crystal & space group & case & functional & remark & result \\
\hline
surface decomposition of CH3CH2CH2CH3* to CH3CH2CH2CH2* + H* on the Si termination of NbSi2(10-12) & - & - & r²SCAN+rVV10//rev-vdW-DF2 & the same calculation in rev-vdW-DF2 missed its lab check; the surface itself rearranges & barrier height from the adsorbed reactant to the transition state 1.09 eV; ETS relative to the gas-phase reactant 0.69 eV \\
the gas-phase dissociative electron attachment e⁻ + HfCp2H2 → HfCpH2⁻ + Cp & - & - & r²SCAN-D4//ωB97X-D3(BJ) & not checked against measurements; a ground state's spin is unsure & 0 K thermochemical threshold energy 4.33 eV \\
gaseous TeBr3 & - & name: tellurium tribromide & ωB97M-V//ωB97X-D3(BJ) & - & E(cation, optimized) − E(cation, neutral geometry) -1.31 eV; anion energy change on optimisation from the neutral molecule's geometry -0.78 eV \\
one N atom replacing one O atom in a-InGaZnO4 at a reduced density of 5.24 g/cm³ & - & substitution at O sites coordinated to 2 Ga and 1 Zn, mean of 6 sites & HSE06 & a learned potential made the glass; not checked against measurements, and a related check on crystals missed; a single hole may be bound too weakly & E_CBM - E(0/+) 1.35 eV; E_CBM - E(-/0) 0.56 eV; E(0/+) - E_VBM 1.14 eV; E(-/0) - E_VBM 1.93 eV \\
loss of one H atom from adsorbed BH3 to the Mo(110) surface, leaving BH2* and H*, at a fluorine precoverage of 10.7 atoms per nm² & - & in-plane cell area 1.12 nm² & rev-vdW-DF2 & this method missed its lab check on clean surfaces' barriers; the layer has a lower arrangement that the search missed; the layer rearranges into a higher form than its reference, and a lower one may exist; any barrier to entering the layer is left out & ETS relative to the gas-phase reactant -2.38 eV \\
orthorhombic La-Mg-Pd compound LaMg2Pd & Cmcm & r2SCAN-optimized geometry with lattice parameters a < c < b & LAK + Boltzmann transport with a constant mean free path & not checked against measurements & [ρ(B) − ρ(0)]/ρ(0) (orbital, B ⊥ J, mean of three axes, Bλ = 100 T nm) 4.2 %; [ρ(B) − ρ(0)]/ρ(0) (orbital, B ⊥ J, mean of three axes, Bλ = 1000 T nm) 96 %; ordinary (orbital) longitudinal magnetoresistance averaged over three axes at a field–mean-free-path product of 100 T nm 2.4 %; ordinary (orbital) longitudinal magnetoresistance averaged over three axes at a field–mean-free-path product of 1000 T nm 30 % \\
gaseous GaF3(NHMe2) & - & name: (dimethylamine)trifluorogallium & r²SCAN-D4//ωB97X-D3(BJ) & not checked against measurements & ionisation energy (vertical) 11.20 eV; adiabatic IP (cation fragments into a weakly bound complex) 9.36 eV; electron affinity (adiabatic, anion in loosely held pieces) 0.47 eV; vertical photodetachment energy of the anion (loosely associated fragments) 3.47 eV \\
aqueous [VOF4(H2O)]⁻ & - & distorted octahedral, singlet & B3LYP-D4/C-PCM with no outer waters & - & distance from the most positive H to its bonded O atom 0.970 angstrom; ZPE 93.6 kJ mol⁻¹; vanadium coordination number (CN) 6 \\
monoclinic P21/c Hf0.5Zr0.5O2 with 12.5% cation-site Yb doping and 3.12% of O sites vacant for charge compensation & - & σ = 0, single SQS configuration, Hf14Zr14Yb4O62 & r²SCAN+rVV10 & - & crystallographic density 8.029 g cm⁻³; effective polar phonon wavenumber 344 cm⁻¹ \\
amorphous multicomponent oxide with In, Ga and Zn cations in a mole ratio of 3:1:1 & - & O atom (bonded to 3 In and 1 Ga; 3.02 Å from the defect) at an O vacancy holding one H (charge -1; as H on metal; the missing O was bonded to 3 In; nearest metals In at 1.8 Å, In at 1.9 Å, In at 2.1 Å, Ga at 3.5 Å and In at 3.7 Å) & HSE06 on r²SCAN geometries & such values missed their lab check; a learned potential made the glass; it may ionize in a larger cell; metals trap two of the electrons, and in HSE06 such forms are almost never as stable as charge +1 & ¹⁷O NMR quadrupolar coupling parameter C_Q -2.99 MHz \\
bulk ZrF4 & C2/c & etch reaction ZrF4(s) + 2 H(Me2amd)(g) → ZrF2(Me2amd)2(g) + 2 HF(g) (Me2amd = N,N'-dimethylacetamidinate) & RPBE//r²SCAN+rVV10 & only r2SCAN+rVV10 has a lab check's verdict & ΔE_rxn per atom removed (overall reaction) 1.79 eV \\
the gas-phase silylation Si(CH3)4 + Si2H6 → CH3Si(CH3)2SiH3 + SiH3CH3 & - & - & transition-state theory with Eckart tunneling on CCSD(T)//ωB97X-D3(BJ) & not checked against measurements & log10 k_HPL at 100 °C (k in cm³/molecule/s) -65.7; log10 k_HPL at 200 °C (k in cm³/molecule/s) -54.9; log10 k_HPL at 300 °C (k in cm³/molecule/s) -47.8; log10 k_HPL at 400 °C (k in cm³/molecule/s) -42.8 \\
Si surface vacancy on C49 HfSi2(021) (Si-terminated) & - & bulk-terminated surface & PBEsol & not checked against measurements; another, rearranged cut of this plane is lower; this ideal face wouldn't be stable in equilibrium & effective formation energy (stoichiometric bulk reference, 300 °C) 0.58 eV \\
single platinum adatom on suspended monolayer PtSe2 (1T polytype) without defects & - & - & HSE06+rVV10 on r²SCAN+rVV10 geometries & the same calculation in r2SCAN+rVV10 missed its lab check & transition-state energy for penetration relative to the free atom -1.50 eV \\
amorphous AlN & - & reaction Al-N + HF → Al-F + H-N of one molecule with one Al-N bond, at one 1.99 Å bond picked as typical, with the attacked Al bonded to 4 N, and the leaving N to 4 Al at angles of 102°, 103° and 126° to the bond & r²SCAN on r²SCAN+rVV10 geometries & the same calculation in r2SCAN+rVV10 missed its lab check on reaction energies; a learned potential made the glass; other bonds change too; the search is unsure in glasses with a metal; the molecule falls apart with no barrier & ΔEr with respect to the isolated gas molecule and the empty glass host (exothermic if < 0) -0.40 eV \\
cubic zirconium carbide ZrC & Fm-3m & interstitial Cu atom & RPBE on r²SCAN geometries & not checked against measurements & solution energy of Cu relative to bulk Cu 4.96 eV \\